MoTe2 (P21/m), As substituting for Te (site 2 of 4), 6.25% As
functional: r2SCAN+D3(BJ)
a-axis length: 6.336 Å
b: 3.495 Å
lattice parameter c: 13.74 Å
mean distance between the dopant and its 3 nearest neighbours: 2.566 Å
lattice volume change on a per-atom basis: -1.342 %

MnFe2Co (Imma)
functional: MEAM (force field)
B$_0$: 186 GPa

AsK$_2$Mg$_2$Sb (Imma)
functional: PBEsol
remark: doubtful
mean clamped-ion dielectric constant: 7.357
static refractive index n(0) averaged over directions: 2.712

Al$_2$InN$_3$ (P3m1), (11$\bar{2}$0) slab, 4.9 Å thick film
functional: PET-OMat-S (machine-learned potential)
surface energy σ: 1.68 J m⁻²

Lu$_4$OS$_5$ (C2), (100) slab, 14.7 Å thick film
functional: PBEsol
surface energy σ: 0.69 J m⁻²

Ni$_3$Sn (Pmmn)
functional: PBEsol
remark: doubtful
near-Fermi-level density of states (DOS, window half-width ≈ 0.2 eV): 0.629 states/eV per atom

ordered W$_{0.5}$Mo$_{0.5}$Si$_2$ (Cmme), (110) slab, 5.9 Å thick film
functional: PBE
surface energy σ: 2.39 J m⁻²

AuNi (R$\bar{3}$m)
functional: MACE-MPA-0 (machine-learned potential)
mean atomic volume: 14.8 Å³/atom

InN$_7$Sc$_6$ (C2/m)
functional: HSE06
theoretical largest E$_g$ near the Fermi energy: 1.512 eV
theoretical E$_{LUMO}$ − E$_{HOMO}$: 1.512 eV

gallium(II) selenide (C2/m), sheet, 3-layer-thick film
functional: LDA
hole conductivity effective mass (directional harmonic mean): 1.071 mₑ

FeRu, (110) film, t ≈ 8 Å, outermost Ru atoms replaced with Rh
functional: PBE
net magnetization: 1.80 μB per atom

Al$_6$Co$_2$NiRu$_3$ (P$\bar{3}$m1), (10$\bar{1}$0) slab, 3.6 Å thick film
functional: PBEsol
net magnetization: 0.25 μB per atom

r-boron nitride (R3m), sheet, 2-layer-thick film
functional: r2SCAN
remark: doubtful
ionisation energy: 6.11 eV

CuPt-ordered In$_{0.5}$Ga$_{0.5}$Sb (R3m), (11$\bar{2}$0) slab, 4.5 Å thick film
functional: PBE
CBM depth below vacuum: 3.82 eV

face-centered cubic elemental silver, (110) slab, 7.1 Å thick film
functional: revPBE
WF: 3.96 eV
measured: work function 4.5 eV (single crystal, (110) face)

fluorite cadmium(II) fluoride (Fm$\bar{3}$m)
functional: GW (G0W0@PBE)
theoretical band gap: 5.45 eV
measured: band gap 8.0 eV (approximate)

ordered Sc$_{0.5}$In$_{0.5}$N (P4/mmm), C-on-N substitution (CN) (next to 2 In and 4 Sc), 1 out of 16
functional: HSE06
theoretical largest E$_g$ near the Fermi energy: 0.774 eV
theoretical E$_{LUMO}$ − E$_{HOMO}$: 0.000 eV

Al$_4$GaIn$_2$O$_{12}$Sc (P1)
functional: PBE
remark: doubtful: it includes the strain energy of another functional's geometry
ΔE$_f$: -2.53 eV per atom

Ga$_2$InO$_6$Sc (Cm)
functional: SevenNet-0 (machine-learned potential)
mean atomic volume: 12.5 Å³/atom

ordered AuAl$_{1.75}$Ga$_{0.25}$ (P$\bar{4}$3m)
functional: SevenNet-l3i5 (machine-learned potential)
transverse sound velocity v$_t$ of the polycrystalline aggregate: 1.525 km s⁻¹
Debye characteristic temperature from elastic data: 194.0 K

S$_2$SnTa (P6$_3$/mmc), neutral S vacancy (VS), 32 atoms per supercell
functional: PBEsol
near-Fermi-level density of states (DOS, window half-width ≈ 0.4 eV): 0.334 states/eV per atom

NbO$_4$Ti (Pnc2)
functional: PBE
net magnetization: 0.12 μB per atom

spinel MgIn2O4 (Fd-3m), neutral In vacancy, 28-atom cell
functional: r2SCAN
remark: doubtful
net spin magnetization integrated over the cell: 3 Bohr magnetons

Hf3TaWC5 (Imm2)
functional: PBEsol
D$_{calc}$: 13.87 g cm⁻³
⟨d$_{NN}$⟩: 2.242 Å
a-axis length: 3.196 Å
b: 4.506 Å
lattice parameter c: 15.97 Å
average bond length from Ta to its 6 closest atoms: 2.249 Å